We ran r²SCAN on the Σ3 (110) twist grain boundary in diamond-cubic Ge and found that its shortest Ge-Ge distance is 2.38 Å.